Relaxed structures from a DFT study of these cases:
- C on Si's site with added H near the interface of Si3N4 on Si(001)
- C on Si's site near the interface of Si3N4 on Si(001)

They can include metastable forms and reference structures, such as a clean host or a free molecule. Learned potentials proposed many of the starting structures, and made any amorphous part.

A periodic cell (CH19N72Si162, net moment 1 μB), relaxed in r2SCAN:
254
Lattice="11.5491 0 0 0 11.5491 0 0.5542 0.4135 28.1478" pbc="T T T"
N 6.866 3.531 0.029
Si 6.567 8.946 0.04
N 11.407 5.027 0.09
N 6.559 10.635 0.119
H 0.116 5.99 0.272
N 4.043 3.939 0.464
N 4.162 0.217 0.572
Si 9.719 0.453 0.799
Si 9.926 4.559 0.976
Si 9.722 8.466 0.969
Si 2.485 3.461 1.144
Si 5.646 3.801 1.216
Si 2.552 11.517 1.238
Si 2.824 7.722 1.337
Si 5.652 11.411 1.412
Si 5.221 7.832 1.552
Si 9.971 2.368 2.217
Si 2.131 5.665 2.358
Si 9.774 6.387 2.382
Si 5.894 5.808 2.522
Si 9.638 10.199 2.489
Si 5.997 1.917 2.578
Si 2.169 9.634 2.584
Si 2.273 1.806 2.704
Si 5.727 9.675 2.937
Si 8.042 2.161 3.73
Si 0.186 6.056 3.718
Si 0.206 2.148 3.789
Si 7.885 6.051 3.791
Si 0.104 9.873 3.78
Si 3.973 5.773 3.902
Si 7.837 9.842 3.968
Si 4.15 1.93 4.057
Si 3.849 9.731 4.228
Si 0.187 4.104 5.122
Si 7.939 4.074 5.131
Si 0.176 0.223 5.193
Si 7.904 0.27 5.235
Si 0.164 7.922 5.173
Si 4.052 3.924 5.31
Si 3.955 7.701 5.339
Si 7.87 7.885 5.273
Si 4.011 0.122 5.497
Si 9.837 4.052 6.538
Si 9.828 0.181 6.603
Si 2.068 4.026 6.575
Si 6.026 4.025 6.571
Si 2.024 7.846 6.638
Si 5.94 7.839 6.622
Si 9.817 7.857 6.617
Si 2.019 0.203 6.694
Si 6.017 0.188 6.689
Si 9.83 2.138 7.932
Si 2.046 2.149 7.999
Si 5.98 2.143 7.993
Si 2.057 5.923 7.978
Si 5.976 5.922 7.974
Si 9.824 5.919 7.99
Si 2.071 9.777 7.992
Si 5.979 9.766 7.988
Si 9.826 9.803 7.991
Si 4.011 2.149 9.313
Si 7.921 2.127 9.317
Si 4.016 5.949 9.296
Si 4.024 9.786 9.319
Si 11.702 2.146 9.375
Si 0.189 5.901 9.392
Si 7.878 5.914 9.354
Si 0.193 9.774 9.401
Si 7.887 9.785 9.36
Si 4.017 0.188 10.626
Si 7.859 0.217 10.675
Si 11.755 0.209 10.702
Si 7.88 3.998 10.748
Si 4.001 4.067 10.696
Si 4.017 7.847 10.691
Si 7.91 7.842 10.703
Si 11.759 4.017 10.815
Si 11.741 7.818 10.758
Si 5.893 0.282 12.024
Si 5.96 7.883 12.023
Si 9.8 11.683 11.99
Si 2.16 0.258 12.058
Si 5.895 3.971 12.073
Si 9.803 4.057 12.115
Si 2.13 7.831 12.125
Si 9.803 7.788 12.108
Si 2.177 4.021 12.19
Si 9.803 2.057 13.299
Si 6.121 5.924 13.331
Si 2.076 9.851 13.337
Si 5.969 9.87 13.284
Si 9.797 9.758 13.358
Si 2.4 2.103 13.585
Si 5.615 2.125 13.558
Si 2.083 5.933 13.594
Si 9.798 5.924 13.594
H 4.87 5.85 14.269
Si 7.774 2.018 14.54
Si 11.798 2.025 14.613
Si 4.039 10.037 14.578
Si 7.86 9.742 14.673
Si 11.705 9.779 14.717
C 4.004 2.12 14.821
Si 7.832 5.852 14.926
Si 11.737 5.933 14.992
Si 3.522 5.869 15.473
Si 7.849 11.717 15.928
Si 3.988 0.493 15.967
Si 4.077 8.209 15.983
Si 11.628 11.723 16.025
Si 7.866 3.744 16.073
Si 11.708 3.804 16.097
Si 7.749 7.88 16.145
Si 11.831 7.983 16.252
Si 3.968 3.512 16.37
H 9.591 9.795 17.133
Si 9.675 0.685 17.288
Si 9.794 3.155 17.271
Si 9.726 8.306 17.303
Si 5.985 11.741 17.326
Si 1.987 0.265 17.373
Si 5.865 8.536 17.445
Si 2.35 8.702 17.405
Si 6.17 3.181 17.61
Si 1.799 3.269 17.706
N 5.95 10.165 18.114
N 2.139 10.28 18.246
N 6.283 1.537 18.443
N 1.599 1.629 18.479
N 2.771 7.453 18.554
N 5.65 7.411 18.752
N 9.806 3.998 18.859
N 6.635 4.316 18.911
N 1.354 4.506 18.918
H 6.407 6.742 18.854
H 11.579 7.182 18.898
H 6.622 10.154 18.89
N 4.019 5.097 19.405
Si 4.177 6.835 19.401
N 11.141 9.898 19.418
Si 9.928 11.159 19.4
Si 1.351 7.339 19.535
Si 8.22 4.064 19.647
Si 9.828 8.718 19.606
Si 11.338 4.244 19.739
Si 1.255 10.161 19.779
Si 0.772 1.363 20.052
N 8.756 10.078 20.118
N 10.662 0.862 20.247
Si 6.42 1.679 20.201
Si 5.364 4.291 20.162
Si 2.476 4.89 20.243
H 10.041 1.64 20.442
N 1.632 8.74 20.544
N 7.824 2.62 20.597
N 0.504 2.925 20.647
N 5.104 2.695 20.68
N 1.748 6.33 20.804
N 1.594 11.538 20.807
H 4.008 10.253 20.865
N 9.303 7.761 20.975
H 6.131 8.657 21.035
N 8.391 5.05 21.062
N 4.158 7.164 21.178
N 10.955 5.068 21.25
N 6 0.558 21.495
Si 2.581 7.723 21.521
N 5.782 5.091 21.641
H 6.522 5.779 21.581
Si 8.356 9.216 21.591
Si 9.598 6.148 21.664
N 6.628 9.217 21.727
N 3.095 4.371 21.796
N 3.994 10.394 21.878
Si 11.252 3.491 22.032
Si 8.3 3.591 21.975
Si 4.891 1.792 22.144
Si 4.291 5.696 22.201
Si 2.659 11.472 22.226
Si 5.707 10.57 22.285
N 3.177 1.573 22.357
N 9.786 2.78 22.365
H 11.601 8.765 22.483
Si 2.51 3.106 22.823
H 11.034 11.562 22.796
N 11.314 7.97 23.043
N 2.417 8.077 23.108
N 0.825 3.042 23.206
N 8.971 9.537 23.224
N 9.292 6.413 23.402
N 7.993 3.808 23.69
N 8.229 0.941 23.848
N 5.447 2.03 23.805
Si 9.823 8.08 23.821
N 2.105 10.836 23.803
N 10.899 11.519 23.806
Si 9.108 2.414 23.887
N 4.226 5.939 23.906
Si 1.111 7.427 23.927
N 6.059 10.819 23.995
N 1.363 5.784 24.083
H 4.446 7.921 24.229
Si 9.235 11.078 24.171
Si 2.676 9.244 24.311
Si 6.594 0.879 24.436
N 3.087 3.524 24.364
H 0.601 5.271 24.517
Si 8.394 5.324 24.465
Si 2.831 5.198 24.738
N 4.31 8.819 24.685
Si 11.989 2.742 24.831
Si 0.806 11.537 24.77
N 7.046 6.299 24.877
Si 5.5 5.635 25.011
N 10.281 2.512 25.057
Si 4.471 2.791 25.059
N 1.413 8.429 25.322
Si 5.564 9.767 25.281
N 1.298 1.484 25.528
N 10.103 8.392 25.548
N 5.244 4.133 25.785
N 8.816 10.833 25.849
N 11.95 4.08 25.898
N 9.115 4.883 26.001
N 11.896 10.71 26.144
N 6.583 1.004 26.182
Si 10.307 3.721 26.239
N 3.931 1.727 26.309
N 6.989 8.836 26.279
Si 11.671 9.032 26.258
Si 8.827 9.221 26.35
Si 6.773 7.072 26.437
N 2.818 5.332 26.479
N 4.754 10.575 26.516
N 5.197 6.515 26.562
Si 2.312 1.714 26.936
Si 5.043 0.63 26.996
H 4.043 10.033 26.989
Si 8.008 11.934 27.027
Si 4.447 5.058 27.065
Si 1.42 4.572 27.155
H 10.253 3.252 27.621
Si 8.589 5.082 27.673
N 7.795 6.581 27.683
Si 12.004 11.072 27.823
N 9.041 1.321 27.899
N 2.064 3.18 27.936
N 11.609 9.243 28.026
N 2.043 11.88 27.993
H 7.758 2.976 28.123
H 8.388 7.31 28.069
H 2.995 8.317 28.053
N 8.85 8.999 28.061

A periodic cell (CH19N72Si162, net moment 1 μB), relaxed in r2SCAN:
254
Lattice="11.5491 0 0 0 11.5491 0 0.5542 0.4135 28.1478" pbc="T T T"
N 6.865 3.53 0.037
Si 6.57 8.945 0.047
N 11.409 5.026 0.092
N 6.565 10.634 0.13
H 0.113 5.991 0.271
N 4.041 3.941 0.468
N 4.163 0.214 0.579
Si 9.722 0.454 0.802
Si 9.931 4.556 0.983
Si 9.728 8.465 0.974
Si 2.483 3.464 1.149
Si 5.643 3.802 1.221
Si 2.553 11.519 1.245
Si 2.817 7.727 1.34
Si 5.652 11.411 1.42
Si 5.215 7.835 1.554
Si 9.969 2.368 2.223
Si 2.126 5.668 2.359
Si 9.773 6.388 2.383
Si 5.887 5.811 2.523
Si 9.635 10.201 2.49
Si 5.991 1.919 2.583
Si 2.162 9.638 2.591
Si 2.267 1.809 2.709
Si 5.721 9.676 2.942
Si 8.035 2.166 3.73
Si 0.181 6.059 3.719
Si 0.2 2.151 3.796
Si 7.878 6.054 3.786
Si 0.095 9.881 3.786
Si 3.966 5.777 3.902
Si 7.83 9.846 3.967
Si 4.144 1.935 4.061
Si 3.842 9.736 4.232
Si 0.175 4.11 5.124
Si 7.927 4.081 5.129
Si 0.159 0.23 5.203
Si 7.89 0.276 5.231
Si 0.152 7.926 5.172
Si 4.042 3.93 5.312
Si 3.944 7.704 5.339
Si 7.857 7.887 5.266
Si 3.999 0.128 5.501
Si 9.821 4.061 6.537
Si 9.801 0.193 6.61
Si 2.056 4.034 6.574
Si 6.015 4.034 6.571
Si 5.93 7.841 6.618
Si 2.011 7.851 6.635
Si 9.8 7.86 6.609
Si 2.006 0.21 6.695
Si 6.008 0.195 6.69
Si 9.801 2.156 7.94
Si 2.031 2.158 7.999
Si 5.967 2.152 7.992
Si 2.042 5.931 7.976
Si 5.961 5.93 7.975
Si 9.8 5.928 7.989
Si 2.053 9.781 7.986
Si 5.966 9.768 7.981
Si 9.792 9.802 7.981
Si 3.999 2.159 9.307
Si 7.894 2.156 9.337
Si 3.999 5.96 9.294
Si 4.011 9.79 9.304
Si 11.68 2.156 9.367
Si 7.857 5.924 9.36
Si 11.716 5.912 9.381
Si 7.863 9.777 9.367
Si 11.708 9.781 9.374
Si 4.003 0.19 10.607
Si 7.846 0.221 10.659
Si 11.722 0.208 10.674
Si 3.985 4.076 10.691
Si 7.866 7.837 10.729
Si 11.703 7.838 10.735
Si 4 7.862 10.686
Si 7.834 4.031 10.783
Si 11.731 4.03 10.802
Si 2.126 0.249 12.011
Si 5.887 0.281 11.995
Si 9.78 11.689 11.982
Si 5.842 4.033 12.125
Si 9.783 4.065 12.116
Si 9.782 7.793 12.106
Si 2.09 7.864 12.087
Si 5.916 7.861 12.065
Si 2.149 4.037 12.164
Si 9.779 2.061 13.297
Si 2.069 9.868 13.324
Si 5.958 9.883 13.272
Si 9.786 9.766 13.352
Si 2.361 2.084 13.517
Si 5.602 2.115 13.516
Si 2.115 5.978 13.541
Si 5.894 5.957 13.501
Si 9.792 5.929 13.597
Si 7.749 2.023 14.536
Si 11.777 2.018 14.599
Si 4.036 10.088 14.569
C 3.993 2.072 14.709
Si 7.85 9.752 14.667
Si 11.7 9.788 14.707
Si 7.79 5.876 14.912
Si 11.759 5.939 14.978
Si 4.027 5.992 14.958
H 2.28 3.927 15.104
Si 3.997 0.529 15.945
Si 3.547 3.646 15.897
Si 4.112 8.243 15.932
Si 7.849 11.724 15.926
Si 11.619 11.727 16.022
Si 7.853 3.764 16.052
Si 11.658 3.796 16.087
Si 7.763 7.891 16.146
Si 11.834 7.989 16.238
H 9.606 9.797 17.138
Si 9.67 0.684 17.296
Si 9.762 3.153 17.286
Si 9.739 8.309 17.305
Si 5.992 11.747 17.326
Si 1.993 0.266 17.351
Si 5.875 8.544 17.431
Si 2.369 8.679 17.371
Si 6.256 3.148 17.682
Si 1.738 3.262 17.713
N 5.946 10.17 18.109
N 2.154 10.269 18.212
N 6.345 1.512 18.481
N 1.596 1.622 18.477
N 2.785 7.423 18.517
N 5.655 7.405 18.727
H 6.424 6.751 18.839
N 9.813 3.996 18.875
N 1.355 4.503 18.928
H 11.597 7.177 18.886
H 6.605 10.158 18.895
N 6.68 4.313 18.953
N 4.04 5.081 19.413
Si 4.192 6.817 19.384
N 11.156 9.893 19.416
Si 9.939 11.151 19.405
Si 1.375 7.327 19.514
Si 9.844 8.71 19.612
Si 8.249 4.061 19.689
Si 11.347 4.24 19.756
Si 1.278 10.154 19.754
Si 0.78 1.352 20.056
N 8.772 10.068 20.127
Si 6.456 1.663 20.241
Si 5.384 4.281 20.177
Si 2.494 4.881 20.244
N 10.672 0.851 20.258
H 10.051 1.629 20.457
N 1.667 8.733 20.512
N 7.853 2.611 20.632
N 5.131 2.681 20.695
N 0.511 2.914 20.655
N 1.765 6.327 20.792
N 1.617 11.528 20.793
H 4.026 10.24 20.872
N 9.318 7.752 20.984
N 8.412 5.045 21.101
H 6.138 8.641 21.055
N 4.175 7.159 21.167
N 10.973 5.062 21.267
N 6.019 0.546 21.522
Si 2.598 7.721 21.509
H 6.538 5.768 21.597
Si 8.369 9.207 21.599
N 5.795 5.083 21.656
Si 9.62 6.146 21.687
N 6.641 9.208 21.736
N 3.106 4.365 21.8
N 4.008 10.387 21.883
Si 11.267 3.482 22.045
Si 8.317 3.586 22.009
Si 4.903 1.784 22.158
Si 4.302 5.694 22.201
Si 2.671 11.465 22.222
Si 5.72 10.557 22.301
N 3.189 1.566 22.36
N 9.803 2.777 22.394
H 11.604 8.771 22.496
Si 2.523 3.1 22.829
H 11.037 11.563 22.803
N 11.32 7.966 23.042
N 2.423 8.077 23.096
N 0.839 3.032 23.215
N 8.981 9.531 23.233
N 9.31 6.408 23.424
N 8.005 3.8 23.719
N 5.456 2.023 23.818
Si 9.834 8.077 23.833
N 2.113 10.834 23.8
N 10.908 11.515 23.813
N 8.238 0.936 23.862
Si 9.121 2.405 23.913
N 4.236 5.94 23.908
Si 1.121 7.423 23.92
N 6.069 10.811 24.009
N 1.374 5.78 24.078
H 4.45 7.912 24.239
Si 9.244 11.072 24.181
Si 2.683 9.241 24.305
Si 6.602 0.871 24.447
N 3.1 3.522 24.368
H 0.612 5.269 24.514
Si 8.407 5.319 24.485
Si 2.841 5.196 24.738
N 4.315 8.815 24.686
Si 12 2.738 24.84
Si 0.818 11.534 24.773
N 7.058 6.295 24.888
Si 5.509 5.634 25.016
N 10.294 2.501 25.081
Si 4.481 2.789 25.069
N 1.42 8.426 25.316
Si 5.569 9.76 25.292
N 1.311 1.481 25.533
N 10.113 8.391 25.557
N 5.251 4.134 25.792
N 11.96 4.083 25.898
N 8.825 10.83 25.86
N 9.127 4.877 26.019
N 11.912 10.706 26.147
N 6.588 0.998 26.192
N 3.939 1.727 26.318
Si 10.322 3.717 26.255
N 6.994 8.834 26.287
Si 11.682 9.029 26.261
Si 6.78 7.069 26.446
Si 8.835 9.218 26.359
N 2.824 5.334 26.48
N 4.756 10.57 26.524
N 5.203 6.516 26.566
Si 2.319 1.714 26.943
Si 5.047 0.625 27.005
H 4.043 10.031 26.996
Si 8.013 11.931 27.036
Si 4.451 5.06 27.07
Si 1.427 4.574 27.157
H 10.285 3.253 27.64
Si 8.593 5.078 27.687
N 7.799 6.578 27.694
Si 12.01 11.071 27.826
N 9.045 1.325 27.903
N 2.067 3.181 27.938
N 11.615 9.242 28.029
N 2.047 11.882 27.999
H 7.756 2.975 28.131
H 8.391 7.307 28.081
H 2.989 8.325 28.057
N 8.853 8.995 28.069

A periodic cell (CH19N72Si162, net moment 1 μB), relaxed in r2SCAN:
254
Lattice="11.5491 0 0 0 11.5491 0 0.5542 0.4135 28.1478" pbc="T T T"
N 6.862 3.525 0.03
N 11.402 5.023 0.09
Si 6.571 8.942 0.053
N 6.563 10.631 0.126
H 0.113 5.983 0.281
N 4.041 3.932 0.465
N 4.162 0.211 0.575
Si 9.719 0.45 0.804
Si 9.927 4.549 0.985
Si 9.727 8.459 0.974
Si 2.483 3.459 1.151
Si 5.644 3.794 1.219
Si 2.552 11.513 1.244
Si 2.815 7.72 1.333
Si 5.651 11.407 1.419
Si 5.212 7.826 1.551
Si 9.969 2.361 2.224
Si 2.125 5.659 2.353
Si 9.771 6.381 2.38
Si 5.886 5.801 2.518
Si 9.634 10.194 2.488
Si 5.991 1.912 2.582
Si 2.162 9.63 2.585
Si 2.268 1.801 2.708
Si 5.72 9.669 2.937
Si 8.034 2.155 3.729
Si 0.181 6.045 3.711
Si 0.201 2.139 3.793
Si 7.875 6.041 3.78
Si 0.095 9.87 3.781
Si 3.965 5.764 3.897
Si 7.829 9.835 3.962
Si 4.144 1.922 4.061
Si 3.841 9.723 4.228
Si 0.177 4.098 5.119
Si 7.927 4.069 5.125
Si 0.159 0.217 5.2
Si 7.89 0.263 5.228
Si 0.154 7.91 5.159
Si 4.042 3.918 5.309
Si 3.945 7.69 5.332
Si 7.856 7.872 5.256
Si 4 0.113 5.499
Si 9.823 4.049 6.53
Si 9.802 0.179 6.605
Si 2.056 4.019 6.571
Si 6.016 4.02 6.567
Si 2.01 7.83 6.624
Si 5.931 7.823 6.609
Si 9.803 7.838 6.589
Si 2.005 0.192 6.693
Si 6.009 0.176 6.688
Si 9.802 2.146 7.933
Si 2.029 2.142 7.993
Si 5.97 2.136 7.986
Si 2.042 5.915 7.972
Si 5.964 5.915 7.971
Si 9.803 5.915 7.98
Si 5.971 9.745 7.975
Si 2.051 9.756 7.976
Si 9.797 9.774 7.955
Si 3.999 2.141 9.297
Si 7.896 2.145 9.333
Si 4 5.942 9.288
Si 7.88 9.741 9.346
Si 4.01 9.75 9.29
Si 11.68 2.147 9.363
Si 7.864 5.912 9.353
Si 11.715 5.9 9.376
Si 11.7 9.749 9.357
Si 4.006 0.154 10.573
Si 7.879 0.185 10.62
Si 11.707 0.18 10.643
Si 3.988 4.057 10.683
Si 4.003 7.834 10.693
Si 7.869 7.816 10.733
Si 11.705 7.818 10.738
Si 7.836 4.025 10.779
Si 11.733 4.023 10.802
Si 5.921 0.202 11.919
Si 2.111 0.189 11.955
Si 9.788 11.678 11.984
Si 5.843 4.019 12.118
Si 9.784 4.058 12.115
Si 2.092 7.817 12.095
Si 5.919 7.809 12.077
Si 9.784 7.773 12.113
Si 2.155 4.023 12.159
Si 9.794 2.058 13.301
Si 2.068 9.837 13.311
Si 5.959 9.846 13.259
Si 2.354 2.018 13.421
Si 5.653 2.024 13.389
Si 9.786 9.753 13.352
Si 5.84 5.924 13.544
Si 2.146 5.945 13.575
Si 9.784 5.911 13.613
C 4.013 1.935 14.508
Si 7.749 2.014 14.522
Si 11.811 2.013 14.586
Si 4.034 10.096 14.553
Si 7.847 9.745 14.665
Si 11.704 9.782 14.704
Si 7.768 5.85 14.917
H 4.019 2.912 15.02
Si 11.771 5.921 14.977
Si 4.001 5.99 15.074
Si 3.994 0.532 15.9
Si 4.092 8.264 15.909
Si 7.851 11.724 15.92
Si 11.627 11.728 16.015
Si 7.805 3.74 16.077
Si 11.749 3.785 16.095
Si 7.748 7.88 16.141
Si 11.828 7.98 16.236
H 9.6 9.796 17.136
Si 1.995 0.294 17.345
Si 9.677 0.688 17.282
Si 9.784 3.158 17.266
Si 9.726 8.306 17.298
Si 5.986 11.781 17.308
Si 5.856 8.575 17.406
Si 2.358 8.704 17.359
Si 3.98 4.346 17.46
Si 6.144 3.229 17.703
Si 1.8 3.313 17.787
N 5.935 10.198 18.093
N 2.155 10.292 18.211
N 6.297 1.545 18.468
N 1.595 1.639 18.491
N 2.77 7.434 18.517
N 5.633 7.442 18.723
N 9.804 3.996 18.873
H 6.434 6.847 18.91
H 11.575 7.199 18.893
H 6.613 10.186 18.863
N 6.686 4.351 18.985
N 1.291 4.553 18.966
N 4.015 5.062 19.336
Si 4.176 6.875 19.38
N 11.154 9.897 19.412
Si 9.937 11.156 19.393
Si 1.353 7.353 19.513
Si 9.842 8.712 19.605
Si 8.248 4.064 19.693
Si 1.274 10.175 19.745
Si 11.306 4.245 19.775
Si 0.772 1.361 20.055
N 8.772 10.071 20.123
Si 6.441 1.667 20.218
Si 5.414 4.282 20.205
N 10.666 0.856 20.254
Si 2.411 4.905 20.281
H 10.04 1.632 20.444
N 1.667 8.757 20.506
N 7.842 2.611 20.629
N 5.127 2.698 20.707
N 0.505 2.922 20.663
N 1.732 6.362 20.81
N 1.607 11.539 20.798
H 4.031 10.282 20.854
N 9.314 7.754 20.984
H 6.164 8.702 20.987
N 8.404 5.042 21.113
N 4.144 7.138 21.148
N 10.958 5.062 21.288
N 6.008 0.551 21.508
Si 2.58 7.749 21.51
H 6.522 5.801 21.595
Si 8.373 9.214 21.596
N 5.772 5.123 21.652
Si 9.607 6.15 21.697
N 6.641 9.213 21.728
N 3.099 4.383 21.787
N 4.003 10.389 21.871
Si 8.319 3.575 22.01
Si 11.259 3.479 22.056
Si 4.905 1.781 22.161
Si 4.28 5.709 22.216
Si 2.665 11.468 22.219
Si 5.717 10.561 22.294
N 3.188 1.572 22.355
N 9.8 2.763 22.396
H 11.598 8.78 22.501
Si 2.52 3.1 22.826
H 11.035 11.568 22.802
N 11.32 7.97 23.045
N 2.428 8.083 23.1
N 0.84 3.038 23.219
N 8.979 9.532 23.233
N 9.305 6.413 23.43
N 8.003 3.798 23.719
N 5.456 2.021 23.817
Si 9.832 8.079 23.836
N 2.115 10.837 23.799
N 10.907 11.515 23.812
N 8.236 0.933 23.862
Si 9.118 2.402 23.918
N 4.228 5.948 23.914
Si 1.121 7.429 23.923
N 6.067 10.81 24.002
N 1.374 5.785 24.076
H 4.449 7.913 24.241
Si 9.244 11.071 24.183
Si 2.685 9.247 24.313
Si 6.602 0.869 24.448
N 3.107 3.529 24.356
H 0.608 5.273 24.507
Si 8.404 5.319 24.488
Si 2.835 5.197 24.747
N 4.317 8.817 24.686
Si 11.999 2.738 24.843
Si 0.817 11.535 24.773
N 7.053 6.293 24.887
Si 5.505 5.636 25.02
N 10.294 2.502 25.081
Si 4.48 2.788 25.068
N 1.421 8.429 25.318
Si 5.573 9.759 25.291
N 1.312 1.482 25.531
N 10.113 8.392 25.557
N 5.247 4.134 25.789
N 11.96 4.085 25.896
N 8.823 10.828 25.859
N 9.125 4.876 26.018
N 11.91 10.707 26.146
N 6.587 0.997 26.19
N 3.937 1.727 26.315
Si 10.322 3.718 26.256
N 6.994 8.832 26.282
Si 11.681 9.03 26.263
Si 6.778 7.07 26.447
Si 8.832 9.217 26.36
N 2.822 5.331 26.483
N 4.754 10.572 26.517
N 5.2 6.515 26.567
Si 2.318 1.712 26.945
Si 5.045 0.625 27.004
H 4.051 10.027 26.998
Si 8.012 11.929 27.036
Si 4.45 5.057 27.073
Si 1.423 4.571 27.161
H 10.288 3.248 27.639
Si 8.59 5.074 27.688
N 7.799 6.575 27.69
Si 12.008 11.071 27.827
N 9.045 1.323 27.901
N 2.064 3.178 27.937
H 2.991 8.319 28.049
N 11.613 9.241 28.028
N 2.047 11.878 27.996
H 7.756 2.97 28.126
H 8.39 7.304 28.08
N 8.852 8.992 28.068
